{"compound": "W0.95Hf0.05Se2", "space_group": "P6_3/mmc", "system": "substitutionally disordered alloy", "method": "r2SCAN+rVV10", "volume [Å³/atom]": 20.8}